Computed values

HgTlI (P4/nmm, No. 129) was studied in r²SCAN+rVV10, where its electric field gradient Vzz at Tl equals -2.56 ×10²¹ V/m², its electric field gradient Vzz at Hg equals 4.04 ×10²¹ V/m², its electric field gradient asymmetry η at the mercury nucleus equals 0.00, its Hg quadrupolar coupling constant CQ (absolute value) equals 37.8 MHz and its position of the highest-frequency peak in the mercury NQR spectrum equals 18.9 MHz.
Zn5AuZr4 (C2/m, No. 12) was studied in DFT (r2SCAN), where its electric field gradient Vzz at Au equals 11.8 ×10²¹ V/m², its electric field gradient asymmetry η at the gold nucleus equals 0.90, its Au quadrupolar coupling constant CQ (absolute value) equals 157 MHz and its position of the highest-frequency peak in the gold NQR spectrum equals 88.3 MHz.
Within DFT (r2SCAN), IrScLi2O6 (P21/c, No. 14) is found to have an electric field gradient Vzz at Ir of 11.0 ×10²¹ V/m², an electric field gradient asymmetry η at the iridium nucleus of 0.92, an Ir quadrupolar coupling constant CQ (absolute value) of 217 MHz and a position of the highest-frequency peak in the iridium NQR spectrum of 123 MHz.
Within DFT (r2SCAN), ScAuBa2O4 (P4/mmm, No. 123) is found to have an electric field gradient Vzz at Au of -53.3 ×10²¹ V/m² and an electric field gradient asymmetry η at the gold nucleus of 0.00.
Within r²SCAN+rVV10, Ba2Se (P-3m1, No. 164) is found to have an electric field gradient Vzz at Ba of -4.50 ×10²¹ V/m², an electric field gradient asymmetry η at the barium nucleus of 0.00, a Ba quadrupolar coupling constant CQ (absolute value) of 25.7 MHz, a position of the highest-frequency peak in the barium NQR spectrum of 12.8 MHz, an electric field gradient Vzz at Se of 0.73 ×10²¹ V/m² and an electric field gradient asymmetry η at the selenium nucleus of 0.00.
CrH2Br6 (C2/c, No. 15) was studied in r²SCAN+U+rVV10, where its electric field gradient Vzz at Cr equals 0.87 ×10²¹ V/m², its electric field gradient asymmetry η at the chromium nucleus equals 0.65 and its electric field gradient Vzz at H equals 1.75 ×10²¹ V/m².
Within DFT (r2SCAN), GaAuTa4C2 (P-6m2, No. 187) is found to have an electric field gradient Vzz at C of 0.07 ×10²¹ V/m².
Within DFT (r2SCAN), La6RhIr2Au (R3) is found to have an electric field gradient Vzz at Au of -2.58 ×10²¹ V/m², an electric field gradient asymmetry η at the gold nucleus of 0.00, an Au quadrupolar coupling constant CQ (absolute value) of 34.1 MHz and a position of the highest-frequency peak in the gold NQR spectrum of 17.0 MHz.
In2AuLa2 (C2/m, No. 12) was studied in DFT (r2SCAN), where its electric field gradient Vzz at Au equals 17.2 ×10²¹ V/m², its electric field gradient asymmetry η at the gold nucleus equals 0.23, its Au quadrupolar coupling constant CQ (absolute value) equals 227 MHz and its position of the highest-frequency peak in the gold NQR spectrum equals 115 MHz.
YIrGa3 (Pm-3m) was studied in DFT (r2SCAN), where its electric field gradient Vzz at Ir equals 11.7 ×10²¹ V/m², its electric field gradient asymmetry η at the iridium nucleus equals 0.00, its Ir quadrupolar coupling constant CQ (absolute value) equals 231 MHz and its position of the highest-frequency peak in the iridium NQR spectrum equals 115 MHz.
Within r²SCAN+rVV10, C15H19AuClN3O (P-1, No. 2) is found to have an electric field gradient Vzz at Au of -65.7 ×10²¹ V/m², an electric field gradient asymmetry η at the gold nucleus of 0.01, an Au quadrupolar coupling constant CQ (absolute value) of 869 MHz and a position of the highest-frequency peak in the gold NQR spectrum of 435 MHz.
Within DFT (r2SCAN), Au2Sr (Imma, No. 74) is found to have an electric field gradient Vzz at Au of 20.3 ×10²¹ V/m² and an electric field gradient asymmetry η at the gold nucleus of 0.14.
Within DFT (r2SCAN), Cr2Co5Ir (Amm2) is found to have an electric field gradient Vzz at Ir of 11.7 ×10²¹ V/m², an electric field gradient asymmetry η at the iridium nucleus of 0.11, an Ir quadrupolar coupling constant CQ (absolute value) of 231 MHz and a position of the highest-frequency peak in the iridium NQR spectrum of 116 MHz.
InZn2AuSr (Imm2, No. 44) was studied in DFT (r2SCAN), where its electric field gradient Vzz at Au equals -10.3 ×10²¹ V/m² and its electric field gradient asymmetry η at the gold nucleus equals 0.99.
In3CuPt2YGd2 (Amm2, No. 38) was studied in DFT (r2SCAN), where its electric field gradient Vzz at Pt equals 38.2 ×10²¹ V/m² and its electric field gradient asymmetry η at the platinum nucleus equals 0.09.
Within DFT (r2SCAN), Ir2HfScCa (I-4m2, No. 119) is found to have an electric field gradient Vzz at Ir of -26.0 ×10²¹ V/m², an electric field gradient asymmetry η at the iridium nucleus of 0.06, an Ir quadrupolar coupling constant CQ (absolute value) of 514 MHz and a position of the highest-frequency peak in the iridium NQR spectrum of 257 MHz.
IrScB4 (Pbam, No. 55) was studied in DFT (r2SCAN), where its electric field gradient Vzz at Ir equals -3.68 ×10²¹ V/m² and its electric field gradient asymmetry η at the iridium nucleus equals 0.57.
Within DFT (r2SCAN), IrCr3Zr2 (Cmcm, No. 63) is found to have an electric field gradient Vzz at Ir of -11.6 ×10²¹ V/m² and an electric field gradient asymmetry η at the iridium nucleus of 0.90.
Pt2PdBa2 (Immm, No. 71) was studied in DFT (r2SCAN), where its electric field gradient Vzz at Pt equals 31.4 ×10²¹ V/m² and its electric field gradient asymmetry η at the platinum nucleus equals 0.88.
AlFeIr2 (P4/mmm, No. 123) was studied in DFT (r2SCAN), where its electric field gradient Vzz at Ir equals -5.19 ×10²¹ V/m², its electric field gradient asymmetry η at the iridium nucleus equals 0.52, its Ir quadrupolar coupling constant CQ (absolute value) equals 102 MHz and its position of the highest-frequency peak in the iridium NQR spectrum equals 53.4 MHz.
Within r²SCAN+rVV10, HfHg2Cl5 (P-1, No. 2) is found to have an electric field gradient Vzz at Hg of -27.4 ×10²¹ V/m², an electric field gradient asymmetry η at the mercury nucleus of 0.41, a Hg quadrupolar coupling constant CQ (absolute value) of 256 MHz, a position of the highest-frequency peak in the mercury NQR spectrum of 132 MHz and an electric field gradient Vzz at Hf of 34.4 ×10²¹ V/m².
Within r²SCAN+rVV10, C13H21Cl2Ir (P-1) is found to have an electric field gradient Vzz at Ir of 23.5 ×10²¹ V/m², an electric field gradient asymmetry η at the iridium nucleus of 0.85, an Ir quadrupolar coupling constant CQ (absolute value) of 464 MHz and a position of the highest-frequency peak in the iridium NQR spectrum of 258 MHz.
Pt3IrSc2Si4 (P-4m2, No. 115) was studied in DFT (r2SCAN), where its electric field gradient Vzz at Ir equals -8.58 ×10²¹ V/m² and its electric field gradient asymmetry η at the iridium nucleus equals 0.00.
AuRbO (I4/mmm, No. 139) was studied in DFT (r2SCAN), where its electric field gradient Vzz at Au equals -43.5 ×10²¹ V/m² and its electric field gradient asymmetry η at the gold nucleus equals 0.15.